Simulation summary

Formula	Symmetry	Case	Method	Unit cell dimension a [Å]	Unit-cell edge length b [Å]	c [Å]	D_calc [g/cc]	Mean nearest-neighbor separation [Å]	Shortest bond length from P to its first coordination sphere [Å]
Ga2Al2N3P	Cmm2	+1.5% biaxial strain in the (001) plane	DFT-r2SCAN	6.711	6.805	4.608	4.204	2.003	2.204